First-principles data

HfO4Zr (Pc, monoclinic), complex of a missing oxygen atom and a tantalum dopant on a hafnium site, polar orthorhombic phase, Hf and Zr in alternate (001) planes, charge -2, spin 1/2, on the O site with 1 Hf and 2 Zr at a mean 2.11 Å, about C1 symmetry, nucleus: Zr with 6 O at 2.16 to 2.46 Å and 1 Ta at 2.83 Å, 2.83 Å from the atom with the most spin by hybrid DFT (HSE06) -> Voronoi spin population of the atom 0.069 electrons, atomic s spin population ρs (PAW sphere) 0.001 electrons, spin-up minus spin-down p occupation in the atom's PAW sphere 0.001 electrons, Nd↑ − Nd↓ in the atom's PAW sphere 0.042 electrons, atomic f spin population ρf (PAW sphere) 0.001 electrons
bixbyite In2O3, arsenic dopant on an oxygen site, total spin moment of 1 μB in the +2 charge state and 0 μB in the +1 charge state by DFT (r2SCAN) (remark: it has rearranged away from the named sites; one charge is never the lowest (negative U); the host also self-traps holes; such barriers missed their lab check, and real ones can be far lower) -> hole capture barrier Eb (classical, CCD, initial charge state q = +1) 0.02 eV, Marcus hole-capture barrier, q = +1 0.01 eV
monoclinic HfO2 (P21/c) alloyed with Sc and P at 6.25% and 6.25% of the metal sites, respectively, fully relaxed, single Hf28Sc2P2O64 SQS by DFT (r2SCAN) -> tr(ε^S)/3 (static, relative) 17.3, lowest principal clamped static permittivity ε^S 14.5, intermediate principal value of the clamped static dielectric tensor 16.8, largest principal static εr at constant strain 20.7
HCOOH* → HCOO* + H* step on the (10-15) facet of Ru precovered with 2.2 TMM per nm², 1.35 nm² cell, tmm: trimethylenemethane by harmonic transition-state theory on rev-vdW-DF2 (remark: this method missed its lab check on clean surfaces' barriers; the layer has a lower arrangement that the search missed; the barrier may be too high, as the path starts above the reactants' lowest state; counts from the reactant's rearranged layer; the top may be too high, as its layer is in a higher form than the reactant's; the search may have missed a lower arrangement of the layer; any barrier to entering the layer is left out) -> log10 of the unblocked reaction probability per gas-surface encounter at 300 °C (no blocking by the layer) 0.0
bare rutile-phase GeO2(110) slab, reaction Ge(hfac)* + Hhfac(g) → Ge(hfac)2* + H* (on O) at a top Ge atom (originally bonded to 5 O), A = 1.43 nm² per surface cell by RPBE//r²SCAN+rVV10 (remark: not checked against measurements; a state may be metastable; sensitive to the slab's thickness) -> ligand uptake energy (negative = exothermic) 1.55 eV
SiHCl3* → SiHCl2* + Cl* on the Si-terminated CoSi2(111) surface with 6.3 CH2CHCH2/nm² preadsorbed, lateral cell area: 1.12 nm² by r²SCAN+rVV10//rev-vdW-DF2 (remark: not checked against measurements; the surface itself rearranges; the layer rearranges into a higher form than its reference, and a lower one may exist; an adsorbed state may be short-lived; the search may have missed a lower arrangement of the layer) -> ΔEr (each adsorbed species calculated separately) 1.61 eV
dielectric stack of HfO2 on nitrided SiO2 on the (001) surface of silicon, Si atom (bonded to 1 F at 1.59 Å, 1 O at 1.64 Å and 2 Si at 2.34 Å; bonded to the added F; 0.5 Å into the Si from the Si/SiO2 interface at the channel's upper face) at a Si dangling bond (backed by two Si and one O) with added F (charge 0; 0.2 Å into the amorphous SiO2 from the Si/SiO2 interface at the channel's upper face) in a stack by HSE06 ΔSCF (remark: atoms' shifts narrowly missed their lab check; one small model of the interface; the frozen core made Si's shifts 12% too large in test molecules) -> change in the same atom's Si 2p binding energy on introducing the defect 0.87 eV
adsorbed NH on the (100) surface of iridium, lateral cell area: 1.19 nm² by optB88-vdW//rev-vdW-DF2 (remark: the surface itself rearranges; at best metastable in rev-vdW-DF2; a forced packing, past saturation) -> average formation energy per adsorbed species at 14.3 per square nanometre, relative to NH3 and H2 in the gas phase 0.60 eV
bilayer of H-WSeTe (Se-W-Te from the bottom) on H-WSeTe (Te-W-Se from the bottom) in AbA BcB stacking, stacking listed bottom to top, anions in uppercase by rev-vdW-DF2 (remark: not checked against measurements; sensitive to the choice of valence shells) -> van der Waals gap (distance between facing atomic planes) 3.102 Å
aqueous-phase Si–H scission of SiH(OH)2-H by HF, 3 added explicit waters, c(etchant) = 1 mol/L, associative path instead of the lowest path located by ωB97M-V/C-PCM//B3LYP-D4 (remark: this method missed its lab check; a structure keeps a stray imaginary mode) -> activation free energy at 25 °C (largest rise from the reactants or any earlier minimum) 78.9 kJ mol⁻¹
Al2MgO4 spinel (Fd-3m, cubic), iridium dopant on a magnesium site by r²SCAN with HSE06 band edges (remark: a further charge may be stable) -> highest stable charge state 3 e, minimum stable charge q_min -3 e
diffusion of the pair of substitutional Ag and a vacancy on Al sites along the Σ5 (210)[001] symmetric tilt grain boundary in L12 Al3Sc by DFT (r2SCAN) (remark: not checked against measurements) -> defect formation energy at the boundary minus that of the same defect in bulk Al3Sc -1.45 eV